First-principles data

## PdSn (Cmcm)
DFT-HSE06 results
remark: without LO-TO splitting
highest zone-center phonon: 172 cm⁻¹

## In2PAs (P3m1)
GAM results
volume: 28.5 Å³ per atom

## tetragonal Ni2ZrZn (P4/mmm), on the lattice of MgZrNi2
SevenNet-l3i5 (machine-learned potential) results
remark: without LO-TO splitting
highest zone-center phonon: 154 cm⁻¹

## rhombohedral Mg2AsPS6 (R3)
r2SCAN+D3(BJ) results
electron effective mass: 0.66 electron masses

## NaTlSe2S (Cm)
DFT-PBEsol results
remark: doubtful
mean electronic relative permittivity: 11.79
long-wavelength refractive index (mean over directions): 3.434

## tetragonal GaInLi2Se4 (I-4)
DFT-r2SCAN results
formation energy: -1.05 eV per atom

## tetragonal Pt4Ir (I4/m), +2% uniaxial strain along [110]
DFT-HSE06 results
density of states within about 0.2 eV of the Fermi level: 0.962 states/eV per atom
energy relative to the unstrained cell: 1.971 meV/atom
uniaxial stress, positive in tension: 1.655 GPa

## tetragonal CoRhCaP2 (I-4m2)
DFT-r2SCAN results
magnetic moment: 0.24 μB per atom